Q: What does HSE06 on r2SCAN geometries give for a Ga atom (neighbours O at 1.87, 1.88 and 1.91 Å; nearest metal Zn at 2.96 Å; 1.92 Å from the defect) with the most spin in its sphere at an O vacancy holding one H (charge 0; as H on metal; the missing O was bonded to 2 Ga and 2 Zn; nearest metals Zn at 1.8 Å, Ga at 1.9 Å, Ga at 2.0 Å, Zn at 2.2 Å and Ga at 3.3 Å) in amorphous gallium-zinc oxide (5:1 Ga:Zn) (remark: not checked against measurements; a learned potential made the glass; it may ionize in a larger cell; this method's Ga and In couplings were 30 to 70% too small in two measured radicals; the isotropic part lacks core polarization; this form is never the stable one in HSE06)?
A: The ⁶⁹Ga isotropic hyperfine coupling constant is 3997 MHz, the smallest-magnitude principal value of the ⁶⁹Ga hyperfine tensor is 3924 MHz, the ⁶⁹Ga HFC tensor principal value of intermediate magnitude is 3925 MHz and the ⁶⁹Ga HFC tensor principal value of greatest magnitude is 4142 MHz.

Q: What does LAK on r2SCAN geometries give for a Ga atom (neighbours O at 1.86, 1.86 and 1.89 Å; H at 1.69 Å; nearest metal Zn at 2.82 Å; 1.69 Å from the defect) at an O vacancy holding one H (charge 0; as H on metal; the missing O was bonded to 1 Ga and 2 Zn; nearest metals Ga at 1.7 Å, Zn at 2.0 Å, Zn at 2.1 Å, Ga at 2.9 Å and Zn at 3.3 Å) in amorphous gallium-zinc oxide (1:1 Ga:Zn) (remark: not checked against measurements; a learned potential made the glass; it may ionize in a larger cell; the isotropic part lacks core polarization; this form is never the stable one in HSE06)?
A: The ⁶⁹Ga isotropic hyperfine coupling constant is 35.0 MHz, the smallest-magnitude principal value of the ⁶⁹Ga hyperfine tensor is 17.0 MHz, the ⁶⁹Ga HFC tensor principal value of intermediate magnitude is 24.0 MHz and the ⁶⁹Ga HFC tensor principal value of greatest magnitude is 65.0 MHz.

Task: estimate the LAK on r2SCAN geometries result for a Ga atom (neighbours O at 1.83, 1.89 and 1.89 Å; nearest metal Zn at 2.73 Å; 1.82 Å from the defect) with the most spin in its sphere at an O vacancy holding one H (charge 0; as H on metal; the missing O was bonded to 2 Ga and 1 Zn; nearest metals Ga at 1.8 Å, Ga at 1.8 Å, Zn at 1.9 Å, Zn at 3.3 Å and Zn at 3.4 Å) in amorphous gallium-zinc oxide (1:5 Ga:Zn) (remark: not checked against measurements; a learned potential made the glass; it may ionize in a larger cell; the isotropic part lacks core polarization; this form is never the stable one in HSE06).
Answer: ⁶⁹Ga isotropic hyperfine coupling constant 3129 MHz, smallest-magnitude principal value of the ⁶⁹Ga hyperfine tensor 3044 MHz, ⁶⁹Ga HFC tensor principal value of intermediate magnitude 3044 MHz and ⁶⁹Ga HFC tensor principal value of greatest magnitude 3300 MHz

Task: estimate the HSE06 on r2SCAN geometries result for a Ga atom (neighbours O at 1.85, 1.87 and 1.90 Å; nearest metal Ga at 3.23 Å; 2.91 Å from the defect) with the most spin in its sphere at an O vacancy holding one H (charge 0; as H on metal; the missing O was bonded to 2 In, 1 Ga and 1 Zn; nearest metals In at 1.9 Å, In at 2.5 Å, Zn at 2.6 Å, Ga at 2.9 Å and Zn at 3.4 Å) in low-density non-crystalline InGaZnO₄ (mass density 4.75 g/cm³) (remark: not checked against measurements; a learned potential made the glass; it may ionize in a larger cell; this method's Ga and In couplings were 30 to 70% too small in two measured radicals; the isotropic part lacks core polarization; this form is never the stable one in HSE06).
Answer: ⁶⁹Ga isotropic hyperfine coupling constant 2742 MHz, smallest-magnitude principal value of the ⁶⁹Ga hyperfine tensor 2685 MHz, ⁶⁹Ga HFC tensor principal value of intermediate magnitude 2686 MHz and ⁶⁹Ga HFC tensor principal value of greatest magnitude 2854 MHz

Q: What does LAK on r2SCAN geometries give for a Ga atom (neighbours O at 1.79, 1.82 and 1.91 Å; nearest metal Ga at 2.91 Å; 1.79 Å from the defect) with the most spin in its sphere at an O vacancy (charge +1; the missing O was bonded to 3 Ga; nearest metals Ga at 1.6 Å, Ga at 1.8 Å, Ga at 2.1 Å, In at 3.1 Å and Ga at 3.6 Å) in amorphous indium-gallium oxide (1:2 In:Ga) (remark: not checked against measurements; a learned potential made the glass; it may ionize in a larger cell; the isotropic part lacks core polarization; this form is never the stable one in HSE06)?
A: The ⁶⁹Ga isotropic hyperfine coupling constant is 788 MHz, the smallest-magnitude principal value of the ⁶⁹Ga hyperfine tensor is 741 MHz, the ⁶⁹Ga HFC tensor principal value of intermediate magnitude is 743 MHz and the ⁶⁹Ga HFC tensor principal value of greatest magnitude is 882 MHz.

Task: estimate the LAK on r2SCAN geometries result for a Ga atom (neighbours O at 1.86, 1.88, 1.99 and 2.02 Å; nearest metal Ga at 2.67 Å; 5.07 Å from the defect) with the most spin in its sphere at an O vacancy (charge +1; the missing O was bonded to 3 Ga; nearest metals Ga at 1.9 Å, Ga at 2.2 Å, Ga at 3.1 Å, Ga at 3.1 Å and Ga at 3.2 Å) in Ga₂O₃ in the amorphous phase (remark: not checked against measurements; a learned potential made the glass; the isotropic part lacks core polarization; this form is never the stable one in HSE06).
Answer: ⁶⁹Ga isotropic hyperfine coupling constant 949 MHz, smallest-magnitude principal value of the ⁶⁹Ga hyperfine tensor 898 MHz, ⁶⁹Ga HFC tensor principal value of intermediate magnitude 900 MHz and ⁶⁹Ga HFC tensor principal value of greatest magnitude 1048 MHz

Task: estimate the LAK on r2SCAN geometries result for a Ga atom (neighbours O at 1.81, 1.85 and 1.85 Å; nearest metal In at 2.97 Å; 1.63 Å from the defect) at an O vacancy with one H 2.3 Å away (charge 0; as H on metal; the missing O was bonded to 2 In and 1 Ga; the metals nearest to the vacant site are Ga at 1.6 Å, In at 1.9 Å, In at 3.3 Å, In at 3.4 Å and Ga at 3.6 Å) in amorphous In-Ga-Zn oxide (In:Ga:Zn = 2:3:1) (remark: not checked against measurements; a learned potential made the glass; the isotropic part lacks core polarization; this form is never the stable one in HSE06).
Answer: ⁶⁹Ga isotropic hyperfine coupling constant 963 MHz, smallest-magnitude principal value of the ⁶⁹Ga hyperfine tensor 901 MHz, ⁶⁹Ga HFC tensor principal value of intermediate magnitude 907 MHz and ⁶⁹Ga HFC tensor principal value of greatest magnitude 1082 MHz

Task: estimate the LAK on r2SCAN geometries result for a Ga atom (neighbours O at 1.87, 1.91 and 1.96 Å; nearest metal Ga at 2.89 Å; 1.64 Å from the defect) with the most spin in its sphere at an O vacancy with one H 2.4 Å away (charge 0; as H on metal; the missing O was bonded to 3 In and 1 Ga; the metals nearest to the vacant site are Ga at 1.6 Å, In at 2.3 Å, In at 2.5 Å, In at 3.6 Å and Ga at 3.8 Å) in amorphous In-Ga-Zn-O (In:Ga:Zn = 3:1:1) (remark: not checked against measurements; a learned potential made the glass; it may ionize in a larger cell; the isotropic part lacks core polarization; this form is never the stable one in HSE06).
Answer: ⁶⁹Ga isotropic hyperfine coupling constant 3641 MHz, smallest-magnitude principal value of the ⁶⁹Ga hyperfine tensor 3579 MHz, ⁶⁹Ga HFC tensor principal value of intermediate magnitude 3581 MHz and ⁶⁹Ga HFC tensor principal value of greatest magnitude 3764 MHz